{"compound": "reaction Rh(acac)3* → Rh(CH3C(O)CC(CH3)O)(acac)2* + H* on Al/Rh-terminated RhAl(110)", "system": "acac: acetylacetonate", "method": "harmonic transition-state theory on rev-vdW-DF2", "remark": "this method missed its lab check on barriers", "lg(k_fwd/s⁻¹) at 200 °C": 5.4, "lg(k_fwd/s⁻¹) at 300 °C": 6.8, "lg(k_fwd/s⁻¹) at 400 °C": 7.7, "reactive sticking coefficient at 300 °C (log10)": -4.8}